DFT results

diamond cubic Si (No. 227), Al_Si-Ga_Si pair, total magnetization (μB): 0 for q = 0, 1 for q = -1 / DD-r²SCAN + one-dimensional multiphonon theory with HSE06 coupling (remark: from an extrapolated curve; other routes probably dominate; such values missed their lab check badly, and real capture can be far faster) / direct multiphonon hole capture cross-section at 300 K, charge state -1: 7.3e-15 cm²
α-quartz SiO2 (P3221), C on O's site next to interstitial Li, net spin 1 μB at charge +2 and 2 μB at charge +1, in a metastable form at charge +1 / r²SCAN + one-dimensional multiphonon theory with HSE06 coupling (remark: one charge is never the lowest (negative U); the pair isn't bound at some charges; one vibration describes it poorly; from an extrapolated curve; near or past the s-wave limit, so it only shows fast capture; such values missed their lab check badly, and real capture can be far faster) / electron trapping cross-section at 300 K, direct multiphonon mechanism, trap charge +2 before capture: 2.4e-13 cm²
4H-CSi (No. 186), P_Si-Va_Si pair, h and k Si sites, moment 2 μB for q = +1 and 3 μB for q = 0, metastable structure for q = +1 / HISS + one-dimensional multiphonon theory with HSE06 coupling (remark: the same atoms are lower as another defect; may be a broken-symmetry spin state; the spin is unsure; such values missed their lab check badly, and real capture can be far faster) / direct multiphonon hole capture cross-section at 300 K, charge state 0: 4.8e-18 cm²
rutile O2Ti (No. 136), Ga_Ti center, total magnetization (μB): 2 for q = +1, 1 for q = 0 / DD-r²SCAN + one-dimensional multiphonon theory with HSE06 coupling (remark: depends on the cell's size; the host also self-traps holes; from an extrapolated curve; such values missed their lab check badly, and real capture can be far faster) / direct multiphonon hole capture cross-section at 300 K, charge state 0: 3.4e-16 cm²
2H-AlN, Re_Al center, net spin moment: 1 μB for charge -1, 0 μB for charge -2, metastable defect configuration for charge -1 / HISS + one-dimensional multiphonon theory with HSE06 coupling (remark: a lower electronic state was found; such values missed their lab check badly, and real capture can be far faster) / electron trapping cross-section at 300 K, direct multiphonon mechanism, trap charge -1 before capture: 5.1e-17 cm²
β-Ga2O3, Ca_Ga center, Ga site, CN = 6 (O), d_avg = 2.00 Å, M = 2 μB (q = +1), 1 μB (q = 0), metastable at q = 0 / HSE06 + one-dimensional multiphonon theory (remark: the carrier changes its orbital on the way; the host also self-traps holes; from an extrapolated curve; such values missed their lab check badly, and real capture can be far faster) / direct multiphonon hole capture cross-section at 300 K, charge state 0: 1.7e-15 cm² / direct multiphonon hole capture cross-section at 150 K, charge state 0: 1.4e-15 cm² / direct multiphonon hole capture cross-section at 450 K, charge state 0: 2e-15 cm² / hole capture coefficient C_p at 300 K by direct multiphonon capture, initial charge state 0: 1e-08 cm³/s / local Arrhenius activation energy of the cross-section for capturing a hole at charge 0, near 300 K: 0.01 eV
diamond-cubic Ge (Fd-3m), In on Ge's site next to In on Ge's site, net spin 1 μB at charge -1 and 0 μB at charge -2 / r²SCAN + one-dimensional multiphonon theory with HSE06 coupling (remark: the pair isn't bound at some charges; one charge would lose its carrier to a band; the carrier changes its orbital on the way; such values missed their lab check badly, and real capture can be far faster) / electron trapping cross-section at 300 K, direct multiphonon mechanism, trap charge -1 before capture: 3.7e-18 cm²
wurtzite GaN (No. 186), F_N-Sc_Ga pair, total magnetization (μB): 1 for q = +1, 0 for q = 0 / DD-r²SCAN + one-dimensional multiphonon theory with HSE06 coupling (remark: one charge is never the lowest (negative U); it has rearranged away from the named sites; such values missed their lab check badly, and real capture can be far faster) / direct multiphonon hole capture cross-section at 300 K, charge state 0: 7.8e-21 cm²